Simulation summary

Na2MnTeO6 in R3, N substituting for O (3-fold site), 1 in 24; r2SCAN (remark: doubtful); net spin magnetization integrated over the cell 11 Bohr magnetons; max. atomic spin moment m$_{s}$ 2.641 Bohr magnetons
hexagonal YPd$_{2}$Sn in P6$_{3}$/mmc; PET-MAD-S 1.6 (machine-learned potential); isotropic shear modulus μ (Hill approximation) 42.44 GPa; Hill Young's modulus E$_{H}$ 112.2 GPa; elastic stiffness coefficient c$_{11}$ 174.1 GPa; elastic stiffness coefficient c$_{12}$ 86.97 GPa; elastic stiffness coefficient c$_{13}$ 69.26 GPa; elastic stiffness coefficient c$_{33}$ 149.8 GPa
tetragonal Sr$_{4}$IrAu in P4/mmm, (101) surface plane, slab thickness = 12.7 Å; r2SCAN; electronic density of states near the Fermi level (within about 0.2 eV) 0.458 states/eV per atom
TaNbW2Se8 in P3m1, neutral Se vacancy (site 2 of 8), 36-atom cell, from the pure elements; PET-OMAD-S (machine-learned potential) (remark: doubtful: it includes the strain energy of another functional's geometry); ΔE$_{f}$ 3.57 eV
Pt4Pd5Ge4 in I4/m, (101) surface, 11.1 Å film; PBEsol; surface formation energy 1.45 J/m2
triclinic ordered In$_{0.5}$Al$_{1.5}$BP$_{3}$ in P1, neutral vacant Al site (VAl) (site 2 of 3), 24-atom host supercell, chemical potentials taken from the elemental phases; AM05 (remark: doubtful: it includes the strain energy of another functional's geometry); ΔE$_{f}$ 2.58 eV
orthorhombic IrGe in Pnma, (110) surface plane, slab thickness = 6.0 Å; HSE03; calculated energy gap 0.00 eV; vs experiment: bulk IrGe (B13, MnP type, Pnma): band gap 0 eV (a metal, no gap)
orthorhombic ordered GaP$_{0.5}$As$_{0.5}$ in Pca2$_{1}$, (110) surface plane, slab thickness = 9.6 Å; PBEsol+SOC; ionisation energy 4.86 eV
tetragonal AgAl in P4/mmm, (100) surface plane, slab thickness = 12.8 Å; rMS-RPBEl; workfunction 3.99 eV
trigonal SrLaCu$_{2}$Sb$_{2}$ in P-3m1, (11-20) surface plane, slab thickness = 4.4 Å; r2SCAN; electronic density of states near the Fermi level (within about 0.2 eV) 0.649 states/eV per atom
monoclinic BaMg$_{7}$Al$_{5}$ in Cm; r2SCAN; lattice parameter along the a axis 11.50 Å; unit-cell edge length b 9.918 Å; lattice parameter c 5.694 Å
Ir2Al3 in P-3m1, neutral Al vacancy (6-fold site), 45-atom cell, Al-rich; HSE06 (remark: doubtful: it includes the strain energy of another functional's geometry); ΔE$_{f}$ 3.55 eV
tetragonal YRe$_{4}$Si$_{2}$ in P4$_{2}$/mnm, (001) surface plane, slab thickness = 6.2 Å; HSE12s; workfunction 4.73 eV
Ni8In in I4/mmm, (110) surface, 10.7 Å film; BEEF-vdW; electronic density of states near the Fermi level (within about 0.2 eV) 1.596 states/eV per atom; spin polarisation in the vicinity of the Fermi level -71.86 %; max. atomic spin moment m$_{s}$ 0.562 Bohr magnetons
BaSnS3 in Pnma, (010) surface, 7.9 Å film; PBEsol; surface formation energy 0.47 J/m2
tetragonal niobium mononitride in I4$_{1}$md, (110) surface plane, slab thickness = 5.1 Å; HSE06; calculated minimum direct energy gap 0.650 eV
rhombohedral ordered Rb$_{0.8}$K$_{0.2}$H in R-3m, (11-20) surface plane, slab thickness = 6.2 Å; r2SCAN; surface formation energy 0.30 J/m2
monoclinic SrAg$_{7}$Zn$_{5}$ in C2, Ga replacing Zn (GaZn) (next to 6 Ag and 4 Zn), 1 of 10 replaced; HSE06 (remark: doubtful: it includes the strain energy of another functional's geometry); energy of substitution -0.09 eV
tetragonal Sr$_{2}$AuGa$_{4}$Ge$_{3}$ in P-4m2, neutral interstitial Sr ($\mathrm{Sr_{i}}$), 40-atom host supercell, chemical potentials taken from the elemental phases; PBEsol (remark: doubtful); ΔE$_{f}$ 1.62 eV
rhombohedral IrCo$_{2}$NiGa$_{4}$ in R-3m, (11-20) surface plane, slab thickness = 6.2 Å; HISS (remark: doubtful: it includes the strain energy of another functional's geometry); surface formation energy 1.32 J/m2
YFe$_{4}$Ge$_{2}$, (100) film, thickness t ≈ 7 Å; PBEsol+DMFT; calculated energy gap 0.00 eV
rhombohedral Na$_{2}$TeI$_{6}$ in R-3; rVV10; B$_{0}$ 15 GPa
NbCrSi in P-62m, (10-10) surface, 11.4 Å film; SevenNet-l3i5 (machine-learned potential); surface formation energy 2.36 J/m2
hexagonal Ba$_{3}$V$_{2}$O$_{3}$S$_{4}$ in P6$_{3}$, Sc replacing vanadium ($\mathrm{Sc_{V}}$) (3-fold site), 1 of 4 replaced; PBEsol; electronic density of states near the Fermi level (within about 0.4 eV) 0.201 states/eV per atom; spin polarisation in the vicinity of the Fermi level 68.50 %; net spin magnetization integrated over the cell 1.663 Bohr magnetons; max. atomic spin moment m$_{s}$ 0.857 Bohr magnetons
orthorhombic TiMoSi in Pnma, vanadium replacing Mo, 1 of 8 replaced; HSE06; electronic density of states near the Fermi level (within about 0.4 eV) 0.331 states/eV per atom
rhombohedral Rb$_{2}$ScInCl$_{6}$ in R-3, neutral vacant Rb site (VRb), 30-atom host supercell, chemical potentials taken from the elemental phases; HSE06; ΔE$_{f}$ 4.15 eV
tetragonal LaAg$_{3}$Al in I4mm, Ge replacing Al (GeAl), 1 of 5 replaced; BEEF-vdW (remark: doubtful: it includes the strain energy of another functional's geometry); energy of substitution -0.24 eV
TaPd$_{2}$, (001) film, ~12 Å thick, outermost Pd replaced by Pt; TM; workfunction 5.44 eV
Ruddlesden-Popper Sr$_{3}$Mn$_{2}$O$_{7}$; PBEsol (remark: not the ground state); electronic density of states near the Fermi level (within about 0.4 eV) 0.310 states/eV per atom; spin polarisation in the vicinity of the Fermi level 89.86 %; max. atomic spin moment m$_{s}$ 2.423 Bohr magnetons
ordered WS$_{1.4}$Se$_{0.6}$, sheet; HISS (remark: doubtful); electron affinity χ 3.50 eV
tetragonal Ca$_{2}$BeN$_{2}$ in I4/mmm, C replacing N (CN), 1 of 10 replaced; SevenNet-l3i5+D3(BJ) (machine-learned potential); energy of substitution 4.00 eV
monoclinic CaTlBr$_{3}$ in P2$_{1}$/m, sheet, 2 layers thick; r²SCAN+rVV10; electron affinity χ 2.42 eV